{"compound": "HfNiAu", "space_group": "Pnma, orthorhombic", "method": "r2SCAN", "bulk modulus [GPa]": 175}
{"compound": "LiSc4Al3", "space_group": "R-3m, rhombohedral", "method": "r2SCAN", "bulk modulus [GPa]": 70}
{"compound": "Ag3SnTe3", "space_group": "R-3", "method": "r²SCAN+rVV10", "bulk modulus [GPa]": 14}
{"compound": "Mg3MnO4", "space_group": "I4/mmm", "method": "r²SCAN+U", "bulk modulus [GPa]": 163}
{"compound": "ZnGa3ON3", "space_group": "P1, triclinic", "method": "r2SCAN", "bulk modulus [GPa]": 180}
{"compound": "Zr2Si", "space_group": "I4/mcm", "method": "PBEsol", "bulk modulus [GPa]": 135}
{"compound": "RbLiCeO3", "space_group": "Cmcm, orthorhombic", "method": "r2SCAN", "bulk modulus [GPa]": 59}
{"compound": "rock-salt titanium(III) nitride", "method": "r2SCAN", "bulk modulus [GPa]": 297, "expt.": "bulk modulus 277 GPa"}
{"compound": "Kurrol's salt (sodium metaphosphate)", "space_group": "P21/c, monoclinic", "method": "r2SCAN", "bulk modulus [GPa]": 41}
{"compound": "CsBr3", "space_group": "Pnma", "method": "r2SCAN", "bulk modulus [GPa]": 9}
{"compound": "Pd2ThO4", "space_group": "I41/a, tetragonal", "method": "r2SCAN", "bulk modulus [GPa]": 190}
{"compound": "cubic aluminium antimonide", "method": "r2SCAN", "bulk modulus [GPa]": 56, "expt.": "bulk modulus 58 GPa (zincblende)"}
{"compound": "Ti4NbGe3", "space_group": "P-31m, trigonal", "method": "r2SCAN", "bulk modulus [GPa]": 145}
{"compound": "Cd2OTe", "space_group": "I-42d", "method": "r2SCAN", "bulk modulus [GPa]": 66}
{"compound": "SrCrF4", "space_group": "I4/mcm, tetragonal", "method": "r²SCAN+U", "bulk modulus [GPa]": 72}
{"compound": "NbCuGe", "space_group": "P4/nmm", "method": "r2SCAN", "bulk modulus [GPa]": 179}
{"compound": "YZr2Ru3", "space_group": "P-3m1, trigonal", "method": "r2SCAN", "bulk modulus [GPa]": 166}
{"compound": "CuHg2AlTe4", "space_group": "Pmn21, orthorhombic", "method": "r2SCAN", "bulk modulus [GPa]": 46}
{"compound": "Ba2MgTiO5", "space_group": "Ima2, orthorhombic", "method": "r²SCAN+U", "bulk modulus [GPa]": 80}
{"compound": "BaSrPtZn", "space_group": "R3m, rhombohedral", "method": "r2SCAN", "bulk modulus [GPa]": 24}
{"compound": "K3HfS3", "space_group": "C2/m", "method": "r²SCAN+rVV10", "bulk modulus [GPa]": 25}
{"compound": "RbLiCrO4", "space_group": "P31c", "method": "r2SCAN", "bulk modulus [GPa]": 33}
{"compound": "Li4TiO4", "space_group": "Cmcm", "method": "r2SCAN", "bulk modulus [GPa]": 86}
{"compound": "double perovskite Lu2NiMnO6", "method": "r²SCAN+U", "bulk modulus [GPa]": 201}